Simulation summary

| compound | space group | case | theory | remark | result |
|---|---|---|---|---|---|
| hexagonal pentatitanium trisilicide (Ti5Si3) | P63/mcm | Co_Ti, most favorable crystallographically distinct site | PBEsol on r²SCAN geometries | - | atomic magnetic moment of cobalt 0.0 Bohr magnetons |
| *CH2N → *HCN + *H on RuAl(100) (Al-terminated) | - | - | rev-vdW-DF2 | not checked against measurements | energy of reaction with all species adsorbed separately 0.33 eV |
| interstitial H in amorphous In-Zn oxide (In:Zn = 1:3) | - | 153-atom sample no. 5 | DD-PBE0 | a learned potential made the glass; the activation energy is too high, to judge by measurements; the highest saddle's energy is only estimated | long-range migration enthalpy Em from the ground-state site, q = +1 1.45 eV |
| orthorhombic MgNiGe | Pnma | r2SCAN-optimized geometry with lattice parameters b < a < c | PBEsol | - | specific Sharvin conductance, (111) plane 0.587 ×10¹⁵ S/m² |
| Cl-modified Cu(110) (8.4 Cl nm⁻² added to the bare surface) | - | recoil ejection of Cl from the surface, outermost Cl atom with 2 Cl-Cu bonds to the surface, 4.011 eV recoil along the outward surface normal, 0.72 nm² cell, 0 K, single trajectory | r²SCAN molecular dynamics | - | Cl kinetic energy perpendicular to the surface at 13.13 fs 3.09 eV; Cl kinetic energy perpendicular to the surface at 24.88 fs 2.17 eV; Cl kinetic energy perpendicular to the surface at 42.28 fs 1.34 eV; Cl kinetic energy perpendicular to the surface at 64.49 fs 0.82 eV |
| wurtzite Al0.75Sc0.25N doped with 8.33% Ga on the cation sites | - | (0001) film, -1% epitaxial strain, one Al32Sc12Ga4N48 SQS supercell | PBEsol | the same calculation in HSE06 missed its lab check | calculated band gap Eg (counting any defect levels) 3.65 eV |
| adsorbed CH3CH2CH on Ir(211) | - | - | r²SCAN+rVV10//rev-vdW-DF2 | the same calculation in rev-vdW-DF2 missed its lab check | E_f (vs. CH4(g), H2(g)) 1.15 eV |
| Hf0.5Zr0.5O2 in the tetragonal P42/nmc phase with 6.25% lanthanum and 6.25% tantalum substitution on the cation sublattice | - | no applied stress, one SQS realization with cell contents Hf14Zr14La2Ta2O64 | r²SCAN+rVV10 | - | ⟨Z*⟩ of La 4.27 e; ⟨Z*⟩ of Hf 5.30 e; ⟨Z*⟩ of Zr 5.41 e; ⟨Z*⟩ of Ta 6.10 e; ⟨Z*⟩ of O -2.67 e |